Calculated properties

At the r2SCAN + Landauer transport level, B at the Σ7 (321)[-111] symmetric tilt grain boundary in bcc Mo (interstitial, 5.38 solute atoms per nm²) (remark: this method missed its lab check on pure metals' clean boundaries; the solute changed the boundary's structure; may not be converged) shows a solute-induced increase in specific grain boundary resistance of 0.118 fΩ m², a specific resistance of 0.885 fΩ m², a mean electron reflectivity of 51.3 % and an area-normalized Landauer conductance of 0.5799 ×10¹⁵ S/m².
At the PBEsol + Landauer transport level, the S-decorated Σ3(112)/[1-10] STGB in fcc-Cu (on Cu sites, solute coverage 1.6 atoms/nm²) (remark: the same calculation in r2SCAN missed its lab check on pure metals' clean boundaries; may not be converged) shows a solute-induced increase in specific grain boundary resistance of 0.246 fΩ m², a specific resistance of 0.350 fΩ m², a mean electron reflectivity of 28.3 % and an area-normalized Landauer conductance of 0.8085 ×10¹⁵ S/m².